Simulation summary

[ωB97M-V//ωB97X-D3(BJ)] dissociative electron attachment to gas-phase Co(SiCl3)(CO)2 producing Co(SiCl3)(CO)⁻ and CO (remark: not checked against measurements; a ground state's spin is unsure): thermochemical threshold energy at 0 K = -1.25 eV
[DFT-r2SCAN] amorphous InGaZnO_x (In/Ga/Zn molar ratio 3/1/1), O atom (bonded to 4 In; 2.84 Å from the defect) at interstitial H (charge -1; as H on metal; nearest metals Ga at 1.7 Å, In at 1.8 Å, Zn at 2.7 Å, In at 3.2 Å and In at 3.3 Å) (remark: such values missed their lab check; a learned potential made the glass; usually not the lowest form at this charge): quadrupole coupling C_Q of ¹⁷O = 1.79 MHz, field-gradient asymmetry η = 0.45
[DFT-PBEsol] a-SiO2 terminated by OH at an areal density of 4.1 nm⁻², band of the O-C stretch of CH3 bonded to O (mixed with the bend of OH bonded to Si; skeletal bend at Si bonded to C and three O; 2 modes per cell) at the reacting site after the step O-H* + Si(nPr)(OMe)3 → O-Si(nPr)(OMe)2* + MeOH, 1.5 nm² per periodic cell (remark: one small patch, and a learned potential made the glass; the product may have lower forms): mean length of the stretching bonds = 1.435 Å
[r2SCAN+rVV10] vitreous As2Se3, reaction As-As + H2O → As-OH + H-As of one molecule with one As-As bond, at one 2.55 Å bond picked as typical, with the attacked As bonded to 2 Se and 1 As, and the leaving As to 2 Se and 1 As at angles of 101° and 103° to the bond (remark: not checked against measurements; a learned potential made the glass): energy of the molecule beside the bond before it reacts (relative to the free gas and the empty glass) = -0.65 eV
[r2SCAN with HSE06 band edges + a polaron self-interaction correction] HfZrO4 [No. 4], Gd-for-Zr substitution (GdZr), ordered alloy, under the most favorable growth conditions for the defect, Δμ_Gd = -7.92 eV and Δμ_Zr = -9.04 eV relative to the elemental phases (remark: the guest's 4f shell is frozen; not checked against measurements): formation energy with Fermi level at valence band top (charge 0) = 1.87 eV
[LAK on r2SCAN geometries] low-density amorphous InGaZnO4 (5.53 g/cm³), O atom (of a hydroxyl; neighbours Zn at 2.01 Å (which has 4 O), Ga at 2.09 Å (5 O), In at 2.25 Å (6 O); H at 0.990 Å; 0.99 Å from the defect) at interstitial H (charge -1; as a hydroxyl; nearest metals Zn at 2.4 Å, Ga at 2.4 Å, Ga at 2.5 Å, Ga at 2.6 Å and In at 2.7 Å) (remark: such values missed their lab check; a learned potential made the glass; metals trap two of the electrons, and in HSE06 such forms are almost never as stable as charge +1; includes a lasting rearrangement of the glass): quadrupole coupling C_Q of ¹⁷O = -4.32 MHz, field-gradient asymmetry η = 0.27
[transition-state theory on r2SCAN+rVV10] single Ru adatom on the Ta(110) surface whose outermost layer is one-quarter Zn (remark: not checked against measurements; the added element's arrangement is assumed): rate per path of hopping in the easiest direction (25 °C) = 1.5e-08 s⁻¹, rate per path of hopping in the easiest direction (100 °C) = 0.00019 s⁻¹, rate per path of hopping in the easiest direction (250 °C) = 8.5 s⁻¹, rate per path of hopping in the easiest direction (400 °C) = 3300 s⁻¹
[HISS] beta-Si3N4, Si-vacancy pair (SiN–VN), at N sites with 3 Si neighbors (average 1.74 Å) and 3 Si neighbors (average 1.74 Å), spin moment 0 μB in the -2 charge state and 1 μB in the -3 charge state (remark: such values missed their lab check): relaxation energy (charge -2, from the geometry of charge -3) = 0.83 eV, Huang Rhys factor (charge -2, from the geometry of charge -3) = 15, effective phonon energy (charge -2, along the -2/-3 configuration coordinate) = 46 meV, relaxation energy (charge -3, from the geometry of charge -2) = 0.78 eV, Huang Rhys factor (charge -3, from the geometry of charge -2) = 14, effective phonon energy (charge -3, along the -2/-3 configuration coordinate) = 45 meV